cubic Al3Ni4Ge (space group Im-3m, no. 229); RPA@r²SCAN; ΔH_mix relative to NiAl (Pm-3m) and NiGe (Pm-3m) -38.36 meV per atom